{"compound": "In3PSb2", "space_group": "P3m1, no. 156", "method": "PBEsol", "average volume per atom [Å3/atom]": 31.4}